Simulation summary

- alpha-alumina (R-3c), La–Cu complex (La_Al–Cu_i), charge +3, spin 1, about C1 symmetry, nucleus: O with 4 Al at 1.89 to 2.16 Å and 1 Cu at 1.93 Å, 1.93 Å from the atom with the most spin: PBEsol on HSE06 geometries isotropic ¹⁷O hyperfine constant A_iso -14.9 MHz, axial component of the ¹⁷O hyperfine tensor, (A∥ − A_iso)/2 -13.5 MHz, ¹⁷O quadrupole coupling constant -2.90 MHz, Voronoi spin population of the atom 0.151 electrons
- HfO2 (Pca21), Si on Hf's site next to Sr on Hf's site, in its lowest form at each charge: r2SCAN meta-GGA (remark: not checked against measurements) algebraically smallest eigenvalue of P_ij, the elastic dipole tensor, in the -2 charge state with E_F at the valence-band edge (positive if the crystal expands) 0.0 eV, intermediate principal component of the defect elastic dipole in charge state -2, Fermi energy at the valence-band maximum, positive for a defect that expands the host 19.5 eV, P_1 in the -2 charge state for E_F = E_v (elastic dipole principal values ordered P_1 ≥ P_2 ≥ P_3, positive for dilatation of the crystal) 26.2 eV
- a-In–Ga–Zn–O with cation ratio In:Ga:Zn = 2:1:1, In atom (bonded to 5 O; 3.54 Å from the defect) at an O vacancy with one H 2.6 Å away (charge -1; as H on metal; the missing O was bonded to 2 In and 2 Zn; the metals nearest to the vacant site are Zn at 1.6 Å, In at 1.9 Å, In at 2.1 Å, Zn at 2.5 Å and Zn at 3.5 Å): LAK on r²SCAN geometries (remark: such values missed their lab check, which had only other elements; a learned potential made the glass; metals trap two of the electrons, and in HSE06 such forms are almost never as stable as charge +1) QCC C_Q for In-115 -174 MHz
- TS2 for Hf–O cleavage in HfF3-OHf(OH)3 (HfO2 cluster model) by HF + H3O⁺ in water, 3 further explicit waters, etchant at 1 mol/L, its parts already together, a path on which the metal first binds the new group; at this point: Hf-O breaks: ωB97M-V/SMD//B3LYP-D4 Wiberg bond index (WBI) for the Hf-O bond to the departing group 0.12, net atomic charge of the hafnium centre from intrinsic atomic orbitals 1.90 e, IAO atomic charge on the departing O atom -0.81 e
- amorphous In-Ga-Zn oxide (In:Ga:Zn = 4:1:1), O atom (neighbours Ga at 2.04 Å (which has 5 O), In at 2.19 Å (4 O), In at 2.20 Å (4 O), In at 2.21 Å (5 O); 2.54 Å from the defect) at an O vacancy with one H 2.5 Å away (charge -1; as H on metal; the missing O was bonded to 4 In; the metals nearest to the vacant site are In at 1.9 Å, In at 2.0 Å, In at 2.0 Å, In at 2.4 Å and In at 3.7 Å): LAK on r²SCAN geometries (remark: such values missed their lab check; a learned potential made the glass; the structure isn't a minimum in HSE06; it may ionize in a larger cell; metals trap two of the electrons, and in HSE06 such forms are almost never as stable as charge +1; includes a lasting rearrangement of the glass) ¹⁷O quadrupole coupling constant (C_Q) -2.53 MHz, electric field gradient asymmetry parameter 0.24
- reaction Ru(dmpd)2* + O* → Ru(CH3C(CH2)CHC(CH2)CH2)(dmpd)* + OH* on Ru(10-15) precovered with 5.9 O per nm², 1.69 nm² cell, dmpd: 2,4-dimethylpentadienyl: rev-vdW-DF2 (remark: this method missed its lab check on clean surfaces' barriers; the layer rearranges into a higher form than its reference, and a lower one may exist; the search may have missed a lower arrangement of the layer) activation barrier with respect to the separately adsorbed reactants 1.36 eV
- otherwise bare GaN (10-10) face strained +1.5% parallel to the surface, reaction NH3(g) + CH3* → NH2* + CH4(g) (exchange with a surface group; the molecule's H atom bonds to the surface group's C atom, and the rest of the molecule stays on the surface) at a surface Ga atom, a neighbouring N bears H, 1.35 nm² cell: rev-vdW-DF2//r²SCAN+rVV10 (remark: not checked against measurements) activation barrier relative to the adsorbed state 1.56 eV, TS energy vs. separated reactants 0.08 eV, reverse barrier from the adsorbed products 0.24 eV
- amorphous In-Ga-Zn oxide (In:Ga:Zn = 2:3:1), Ga atom (neighbours O at 1.83, 1.90, 1.90, 1.98 and 2.02 Å; nearest metal Ga at 2.77 Å; 2.55 Å from the defect) at interstitial H (charge +1; as a hydroxyl; nearest metals Ga at 2.5 Å, Ga at 2.6 Å, Ga at 2.6 Å, Zn at 2.7 Å and In at 2.8 Å): HSE06 ΔSCF on r²SCAN geometries (remark: not checked against measurements; a learned potential made the glass; without the cell's charged background, about 0.2 eV higher per unit of positive charge) Ga 2p core-level binding energy shift relative to the Ga average in the defect-free film -0.22 eV
- monoclinic ZrO2 (P21/c), Mn on Zr's site, net spin 3 μB at charge 0 and 4 μB at charge -1: HSE06 hybrid DFT (remark: such barriers missed their lab check, and real ones can be far lower) ΔE_b for e⁻ capture (Marcus), initial charge state 0 0.84 eV
- ligand redistribution ZrH2F2(g) + AlH3(g) → ZrH3F(g) + AlH2F(g): collision-limit rate theory on PBE0-D3(BJ)//ωB97X-D3(BJ) (remark: not checked against measurements; no saddle was found, and the real rate may be far lower; the pair may be trapped as a complex) upper bound on log10(k_∞/cm³ molecule⁻¹ s⁻¹) at 100 °C -16.9, upper bound on log10(k_∞/cm³ molecule⁻¹ s⁻¹) at 200 °C -15.2, upper bound on log10(k_∞/cm³ molecule⁻¹ s⁻¹) at 300 °C -14.1, upper bound on log10(k_∞/cm³ molecule⁻¹ s⁻¹) at 400 °C -13.3
- initially bare Si(100), with buckled dimers (p(2×2)), after adsorbing 13.5 S per nm², reaction S(g) → S(surface), 1.18 nm² cell: r²SCAN+rVV10 (remark: this method missed its lab check on metals; a rebuilt layer, which a real surface needn't reach) coverage-averaged reaction energy, 0 → this coverage -4.61 eV
- the reaction N2O* → NO* + N* on Ir(111) precovered with 7.8 CO per nm², 1.03 nm² cell: RPBE//rev-vdW-DF2 (remark: not checked against measurements; the layer rearranges into a higher form than its reference, and a lower one may exist) energy change of the surface reaction, each species adsorbed on its own -0.82 eV
- amorphous oxide of In and Zn in the atomic ratio 5:1, In atom (bonded to 5 O; 3.92 Å from the defect) at interstitial H (charge -1; as H on metal; nearest metals In at 1.8 Å, In at 1.9 Å, In at 2.1 Å, Zn at 3.1 Å and In at 3.4 Å): LAK on r²SCAN geometries (remark: such values missed their lab check, which had only other elements; a learned potential made the glass; the structure isn't a minimum in HSE06; usually not the lowest form at this charge) QCC C_Q for In-115 -283 MHz
- non-crystalline InGaZnO4 carrying 6.9 OH per nm² of surface, surface O atom (bonded to Ga and 2 Zn; 2.8 Å below the adsorbate-free surface's top heavy atom) beside intact adsorbed (3-dimethylaminopropyl)dimethylindium, coverage 0.86 per nm²: r²SCAN+rVV10 (remark: one small patch, and a learned potential made the glass; the surface is metastable, as it has a lower form; partly dissociated, with a bond stretched by over 18%; a bond of the surface opens) r(O-Ga) 1.79 Å, minimum O–Zn bond length 1.85 Å, max. O-Zn bond distance 1.91 Å
- Mg3CdTe4 (P-43m), K on Mg's site, an ordered alloy: HSE06 hybrid DFT (remark: this charge state isn't settled) r_min(K–Te), charge state q = 0 3.22 Å, Δr(K) from the lattice site, q = 0 0.51 Å
- MoBr4(a) → MoBr3(a) + Br(a) on Si-terminated Mo3Si(110) predosed to a coverage of 7.4 Cl atoms/nm², 1.35 nm² cell: harmonic transition-state theory on rev-vdW-DF2 (remark: this method missed its lab check on clean surfaces' barriers; the layer rearranges into a higher form than its reference, and a lower one may exist; any barrier to entering the layer is left out; may be too fast, as any rise to the separated fragments isn't counted) log10 of the reactive sticking coefficient at 300 °C, neglecting site blocking by the layer -1.7